Computed values

rock-salt magnesium selenide | PBEsol on HSE06 bands + SOC | electron mobility at 300 K (mean over directions) 142.6 cm²/(V s) | electron mobility at 300 K (in the strained plane, on average) 142.6 cm²/(V s) | electron mobility at 300 K (normal to the strained plane) 142.6 cm²/(V s) | hole mobility at 300 K (mean over directions) 22.67 cm²/(V s) | hole mobility at 300 K (in the strained plane, on average) 22.67 cm²/(V s) | hole mobility at 300 K (normal to the strained plane) 22.67 cm²/(V s)
wurtzite AlN (space group P63mc), -1% uniaxial strain along [0001] | PBEsol on HSE06 bands + SOC | electron mobility at 300 K (mean over directions) 756.3 cm²/(V s) | electron mobility at 300 K (along the stress) 476.5 cm²/(V s) | electron mobility at 300 K (across the stress, on average) 896.2 cm²/(V s) | hole mobility at 300 K (mean over directions) 77.03 cm²/(V s) | hole mobility at 300 K (along the stress) 164.7 cm²/(V s) | hole mobility at 300 K (across the stress, on average) 33.20 cm²/(V s); vs experiment: unstrained AlN (P63mc): electron mobility = 426 cm²/(V s), hole mobility = 14 cm²/(V s) (298 K)
Hf2N2S (space group #164), uniaxially strained by +0.75% along [0001] | PBEsol on HSE06 bands + SOC | electron mobility at 300 K (mean over directions) 147.6 cm²/(V s) | electron mobility at 300 K (along the stress) 98.55 cm²/(V s) | electron mobility at 300 K (across the stress, on average) 172.2 cm²/(V s) | hole mobility at 300 K (mean over directions) 156.8 cm²/(V s) | hole mobility at 300 K (along the stress) 200.5 cm²/(V s) | hole mobility at 300 K (across the stress, on average) 135.0 cm²/(V s)
Si3Ge2Sn (space group I-4m2), +1.2% uniaxial strain along [001] | PBEsol on HSE06 bands + SOC (remark: doubtful) | electron mobility at 300 K (mean over directions) 501.1 cm²/(V s) | electron mobility at 300 K (along the stress) 129.6 cm²/(V s) | electron mobility at 300 K (across the stress, on average) 686.9 cm²/(V s)
4H-SiC (space group P63mc), +1.6% uniaxial strain along [11-20] | PBEsol on HSE06 bands + SOC | electron mobility at 300 K (mean over directions) 1068 cm²/(V s) | electron mobility at 300 K (along the stress) 2020 cm²/(V s) | electron mobility at 300 K (across the stress, on average) 591.3 cm²/(V s) | hole mobility at 300 K (mean over directions) 272.3 cm²/(V s) | hole mobility at 300 K (along the stress) 147.8 cm²/(V s) | hole mobility at 300 K (across the stress, on average) 334.6 cm²/(V s); vs experiment: SiC (4H, P63mc): hole mobility = 115 cm²/(V s) (298 K, undoped); unstrained SiC (4H, P63mc): electron mobility = 1000 cm²/(V s)
GeSi2 (space group #141) | PBEsol on HSE06 bands + SOC | electron mobility at 300 K (mean over directions) 1193 cm²/(V s) | electron mobility at 300 K (in the basal plane) 1610 cm²/(V s) | electron mobility at 300 K (along c) 359.1 cm²/(V s) | electron mobility at 300 K (in the strained plane, on average) 1610 cm²/(V s) | electron mobility at 300 K (normal to the strained plane) 359.1 cm²/(V s) | hole mobility at 300 K (mean over directions) 1263 cm²/(V s)
InAl2N3 (space group Imm2), -0.5% biaxial strain in the (010) plane | PBEsol on HSE06 bands + SOC | electron mobility at 300 K (mean over directions) 631.3 cm²/(V s) | electron mobility at 300 K (in the strained plane, on average) 630.8 cm²/(V s) | electron mobility at 300 K (normal to the strained plane) 632.3 cm²/(V s) | hole mobility at 300 K (mean over directions) 22.25 cm²/(V s) | hole mobility at 300 K (in the strained plane, on average) 31.14 cm²/(V s) | hole mobility at 300 K (normal to the strained plane) 4.481 cm²/(V s)
AlInSb2 (space group #115), P = 2 GPa | PBEsol on HSE06 bands + SOC | electron mobility at 300 K (mean over directions) 1284 cm²/(V s) | electron mobility at 300 K (in the basal plane) 1184 cm²/(V s) | electron mobility at 300 K (along c) 1484 cm²/(V s) | hole mobility at 300 K (mean over directions) 755.7 cm²/(V s) | hole mobility at 300 K (in the basal plane) 825.4 cm²/(V s) | hole mobility at 300 K (along c) 616.1 cm²/(V s); vs experiment: Al0.5In0.5Sb (alloy, F-43m) at ambient pressure: hole mobility = 80 cm²/(V s) (298 K); In0.5Al0.5Sb (alloy, F-43m): hole mobility = 80 cm²/(V s) (298 K, p-type)
GaAuTi (space group #216), -1.2% biaxial strain parallel to (001) | PBEsol on HSE06 bands + SOC | electron mobility at 300 K (mean over directions) 238.8 cm²/(V s) | electron mobility at 300 K (in the strained plane, on average) 228.4 cm²/(V s) | electron mobility at 300 K (normal to the strained plane) 259.6 cm²/(V s) | hole mobility at 300 K (mean over directions) 55.18 cm²/(V s) | hole mobility at 300 K (in the strained plane, on average) 58.22 cm²/(V s) | hole mobility at 300 K (normal to the strained plane) 49.09 cm²/(V s)
MgGa2SnN4 (space group I-42m) | PBEsol on HSE06 bands + SOC | electron mobility at 300 K (mean over directions) 1398 cm²/(V s) | electron mobility at 300 K (in the basal plane) 1412 cm²/(V s) | electron mobility at 300 K (along c) 1368 cm²/(V s) | hole mobility at 300 K (mean over directions) 47.65 cm²/(V s) | hole mobility at 300 K (in the basal plane) 48.60 cm²/(V s) | hole mobility at 300 K (along c) 45.75 cm²/(V s)
ZrMgN2 (space group #141), -1% biaxial strain parallel to (001) | PBEsol on HSE06 bands + SOC | electron mobility at 300 K (mean over directions) 517.6 cm²/(V s) | electron mobility at 300 K (in the strained plane, on average) 709.6 cm²/(V s) | electron mobility at 300 K (normal to the strained plane) 133.5 cm²/(V s) | hole mobility at 300 K (mean over directions) 170.9 cm²/(V s) | hole mobility at 300 K (in the strained plane, on average) 209.9 cm²/(V s) | hole mobility at 300 K (normal to the strained plane) 92.91 cm²/(V s)
germanium carbide (GeC) (space group #187) | PBEsol on HSE06 bands + SOC | electron mobility at 300 K (mean over directions) 794.9 cm²/(V s) | electron mobility at 300 K (in the basal plane) 764.8 cm²/(V s) | electron mobility at 300 K (along c) 855.2 cm²/(V s) | electron mobility at 300 K (in the strained plane, on average) 764.8 cm²/(V s) | electron mobility at 300 K (normal to the strained plane) 855.2 cm²/(V s) | hole mobility at 300 K (mean over directions) 224.1 cm²/(V s)
AuIrO2 (space group P63/mmc) | PBEsol on HSE06 bands + SOC | electron mobility at 300 K (mean over directions) 130.6 cm²/(V s) | electron mobility at 300 K (in the basal plane) 128.1 cm²/(V s) | electron mobility at 300 K (along c) 135.6 cm²/(V s)
ScGa2AlN4 (space group Cmmm), +2% biaxial strain in the (010) plane | PBEsol on HSE06 bands + SOC | electron mobility at 300 K (mean over directions) 577.2 cm²/(V s) | electron mobility at 300 K (in the strained plane, on average) 541.9 cm²/(V s) | electron mobility at 300 K (normal to the strained plane) 647.9 cm²/(V s)
germanium(II) sulfide (GeS) (space group #36) | PBEsol on HSE06 bands + SOC | electron mobility at 300 K (mean over directions) 142.7 cm²/(V s) | hole mobility at 300 K (mean over directions) 113.5 cm²/(V s); vs experiment: GeS (orthorhombic, Pnma): hole mobility = 90 cm²/(V s)
CaAg2Se2 (space group P-3m1) | PBEsol on HSE06 bands + SOC | electron mobility at 300 K (mean over directions) 335.3 cm²/(V s) | electron mobility at 300 K (in the basal plane) 311.8 cm²/(V s) | electron mobility at 300 K (along c) 382.3 cm²/(V s) | hole mobility at 300 K (mean over directions) 26.89 cm²/(V s) | hole mobility at 300 K (in the basal plane) 24.68 cm²/(V s) | hole mobility at 300 K (along c) 31.31 cm²/(V s)
yttrium oxyselenide (Y2O2Se) (space group #164), +3.6% biaxial strain parallel to (0001) | PBEsol on HSE06 bands + SOC | electron mobility at 300 K (mean over directions) 38.36 cm²/(V s) | electron mobility at 300 K (in the strained plane, on average) 39.62 cm²/(V s) | electron mobility at 300 K (normal to the strained plane) 35.83 cm²/(V s)
ScAlN2 (space group Pmmn), +1.5% uniaxial strain along [100] | PBEsol on HSE06 bands + SOC | electron mobility at 300 K (mean over directions) 238.6 cm²/(V s) | electron mobility at 300 K (along the stress) 233.1 cm²/(V s) | electron mobility at 300 K (across the stress, on average) 241.4 cm²/(V s) | hole mobility at 300 K (mean over directions) 154.5 cm²/(V s) | hole mobility at 300 K (along the stress) 111.0 cm²/(V s) | hole mobility at 300 K (across the stress, on average) 176.3 cm²/(V s)
AlB2N3 (space group #8), P = 16 GPa | PBEsol on HSE06 bands + SOC | electron mobility at 300 K (mean over directions) 106.1 cm²/(V s)
hexagonal cadmium(II) sulfide, uniaxially strained by +1.5% along [1-100] | PBEsol on HSE06 bands + SOC | electron mobility at 300 K (mean over directions) 382.9 cm²/(V s) | electron mobility at 300 K (along the stress) 396.4 cm²/(V s) | electron mobility at 300 K (across the stress, on average) 376.2 cm²/(V s) | hole mobility at 300 K (mean over directions) 28.70 cm²/(V s) | hole mobility at 300 K (along the stress) 20.27 cm²/(V s) | hole mobility at 300 K (across the stress, on average) 32.91 cm²/(V s); vs experiment: CdS (P63mc): electron mobility = 350 cm²/(V s) (300 K, undoped); unstrained CdS (P63mc): hole mobility = 0.005 m²/(V s) (300 K, pure)
defect zinc-blende Si3P4 | PBEsol on HSE06 bands + SOC | electron mobility at 300 K (mean over directions) 300.9 cm²/(V s) | electron mobility at 300 K (in the strained plane, on average) 300.9 cm²/(V s) | electron mobility at 300 K (normal to the strained plane) 300.9 cm²/(V s) | hole mobility at 300 K (mean over directions) 122.7 cm²/(V s) | hole mobility at 300 K (in the strained plane, on average) 122.7 cm²/(V s) | hole mobility at 300 K (normal to the strained plane) 122.7 cm²/(V s)
ZnMgO2 (space group #160), +3.6% biaxial strain parallel to (10-10) | PBEsol on HSE06 bands + SOC | electron mobility at 300 K (mean over directions) 234.7 cm²/(V s) | electron mobility at 300 K (in the strained plane, on average) 245.7 cm²/(V s) | electron mobility at 300 K (normal to the strained plane) 212.6 cm²/(V s)
Cd2SSe (space group #160), +3% biaxial strain parallel to (0001) | PBEsol on HSE06 bands + SOC (remark: doubtful) | electron mobility at 300 K (mean over directions) 499.9 cm²/(V s) | electron mobility at 300 K (in the strained plane, on average) 510.0 cm²/(V s) | electron mobility at 300 K (normal to the strained plane) 479.8 cm²/(V s) | hole mobility at 300 K (mean over directions) 32.48 cm²/(V s) | hole mobility at 300 K (in the strained plane, on average) 27.64 cm²/(V s) | hole mobility at 300 K (normal to the strained plane) 42.15 cm²/(V s)
calcium monosulfide (CaS) (space group #194), uniaxially strained by +1% along [11-20] | PBEsol on HSE06 bands + SOC | electron mobility at 300 K (mean over directions) 50.44 cm²/(V s) | electron mobility at 300 K (along the stress) 64.69 cm²/(V s) | electron mobility at 300 K (across the stress, on average) 43.32 cm²/(V s)
zinc-blende magnesium telluride, uniaxially strained by +2.4% along [110] | PBEsol on HSE06 bands + SOC | electron mobility at 300 K (mean over directions) 425.3 cm²/(V s) | electron mobility at 300 K (along the stress) 433.9 cm²/(V s) | electron mobility at 300 K (across the stress, on average) 421.0 cm²/(V s) | hole mobility at 300 K (mean over directions) 44.57 cm²/(V s) | hole mobility at 300 K (along the stress) 24.85 cm²/(V s) | hole mobility at 300 K (across the stress, on average) 54.43 cm²/(V s)
distrontium germanide (Sr2Ge) (space group #225), uniaxially strained by -1.5% along [111] | PBEsol on HSE06 bands + SOC | electron mobility at 300 K (mean over directions) 55.97 cm²/(V s) | electron mobility at 300 K (along the stress) 55.82 cm²/(V s) | electron mobility at 300 K (across the stress, on average) 56.04 cm²/(V s) | hole mobility at 300 K (mean over directions) 15.50 cm²/(V s) | hole mobility at 300 K (along the stress) 22.75 cm²/(V s) | hole mobility at 300 K (across the stress, on average) 11.87 cm²/(V s)
ZnBeTe2 (space group #115), uniaxially strained by +1.5% along [001] | PBEsol on HSE06 bands + SOC | electron mobility at 300 K (mean over directions) 252.9 cm²/(V s) | electron mobility at 300 K (along the stress) 328.2 cm²/(V s) | electron mobility at 300 K (across the stress, on average) 215.3 cm²/(V s) | hole mobility at 300 K (mean over directions) 273.0 cm²/(V s) | hole mobility at 300 K (along the stress) 223.8 cm²/(V s) | hole mobility at 300 K (across the stress, on average) 297.6 cm²/(V s)
GaSi3C3N (space group #6) | PBEsol on HSE06 bands + SOC | electron mobility at 300 K (mean over directions) 631.7 cm²/(V s) | hole mobility at 300 K (mean over directions) 209.6 cm²/(V s)
IrScLiP (space group #216) | PBEsol on HSE06 bands + SOC | electron mobility at 300 K (mean over directions) 449.2 cm²/(V s) | hole mobility at 300 K (mean over directions) 112.6 cm²/(V s)
BTe (space group #166) | PBEsol on HSE06 bands + SOC | electron mobility at 300 K (mean over directions) 475.8 cm²/(V s) | electron mobility at 300 K (in the basal plane) 618.3 cm²/(V s) | hole mobility at 300 K (in the basal plane) 573.4 cm²/(V s)
silver aluminum disulfide (AgAlS2) (space group #166), +1% biaxial strain parallel to (0001) | PBEsol on HSE06 bands + SOC | electron mobility at 300 K (mean over directions) 228.6 cm²/(V s) | electron mobility at 300 K (in the strained plane, on average) 227.4 cm²/(V s) | electron mobility at 300 K (normal to the strained plane) 230.9 cm²/(V s) | hole mobility at 300 K (mean over directions) 36.30 cm²/(V s) | hole mobility at 300 K (in the strained plane, on average) 41.58 cm²/(V s) | hole mobility at 300 K (normal to the strained plane) 25.73 cm²/(V s)
cubic trisodium antimonide, +0.75% biaxial strain parallel to (001) | PBEsol on HSE06 bands + SOC | electron mobility at 300 K (mean over directions) 780.9 cm²/(V s) | electron mobility at 300 K (in the strained plane, on average) 776.8 cm²/(V s) | electron mobility at 300 K (normal to the strained plane) 789.0 cm²/(V s) | hole mobility at 300 K (mean over directions) 22.83 cm²/(V s) | hole mobility at 300 K (in the strained plane, on average) 22.78 cm²/(V s) | hole mobility at 300 K (normal to the strained plane) 22.91 cm²/(V s)